{"formula": "triclinic C16H28CuN4O14", "sg": "P-1, No. 2", "xc": "HSE06 hybrid DFT", "calculated lowest direct bandgap [eV]": 4.50}
{"formula": "orthorhombic Cu2AgGa2", "sg": "Cmmm, No. 65", "xc": "r2SCAN meta-GGA", "ωp [eV]": 7.26, "Fermi-surface rms average of vF [×10⁵ m/s]": 11.0, "ρ0 × λ [×10⁻¹⁶ Ω m²]": 10.8, "ħω_p,min [eV]": 6.24, "maximum Drude plasma frequency [eV]": 8.43, "ρλ along the most favorable axis [×10⁻¹⁶ Ω m²]": 8.60}